{"compound": "surface-bound MoF5 on (10-11)-oriented hexagonal MoSi2 with silicon termination", "method": "rev-vdW-DF2", "remark": "the surface itself rearranges", "shortest bond from adsorbate Mo to surface Si [Å]": 2.52, "shortest bond from adsorbate Mo to surface Mo [Å]": 2.96, "shortest bond from adsorbate F to surface Si [Å]": 1.72, "shortest bond from adsorbate F to surface Mo [Å]": 2.19, "longest Mo-F bond length within the adsorbate [Å]": 2.28}
{"compound": "MoI3 on Si-terminated Mo3Si(110)", "method": "rev-vdW-DF2", "shortest bond from adsorbate Mo to surface Si [Å]": 2.43, "shortest bond from adsorbate Mo to surface Mo [Å]": 2.67, "shortest bond from adsorbate I to surface Si [Å]": 2.87, "shortest bond from adsorbate I to surface Mo [Å]": 2.92, "longest Mo-I bond length within the adsorbate [Å]": 3.05}
{"compound": "MoO2Br2(ads) on Si-precovered Mo(110) with an Si areal density of 10.7 × 10^14 cm⁻²", "system": "lateral cell area: 1.12 nm²", "method": "rev-vdW-DF2", "remark": "an adsorbed state may be short-lived", "shortest bond from adsorbate Mo to surface Si [Å]": 2.48, "shortest bond from adsorbate Mo to surface Mo [Å]": 3.05, "shortest bond from adsorbate Br to surface Si [Å]": 2.33, "shortest bond from adsorbate O to surface Si [Å]": 1.63, "shortest bond from adsorbate O to surface Mo [Å]": 2.23, "longest Mo-Br bond length within the adsorbate [Å]": 2.86}
{"compound": "Mo(N(CH3)2) adsorbed on Si-terminated Mo5Si3(110)", "method": "rev-vdW-DF2", "shortest bond from adsorbate Mo to surface Si [Å]": 2.39, "shortest bond from adsorbate Mo to surface Mo [Å]": 3.07, "Mo-N bond length within the adsorbate [Å]": 1.93, "longest C-N bond length within the adsorbate [Å]": 1.46}
{"compound": "adsorbed MoCl5 on clean Pnma NiSi(010), with b the shortest cell edge", "system": "adsorbed as the whole molecule, 0.89 per square nanometre", "method": "r2SCAN+rVV10", "remark": "partly dissociated, with a bond stretched by over 18%; the thin slab distorts; the surface is metastable, as it has a lower form; at best metastable, as a reacted form is lower in r2SCAN+rVV10", "shortest bond from adsorbate Mo to surface Si [Å]": 2.54, "shortest bond from adsorbate Cl to surface Ni [Å]": 2.25, "shortest bond from adsorbate Cl to surface Si [Å]": 2.21, "largest change in Mo-Cl bond length on adsorption [Å]": 0.429}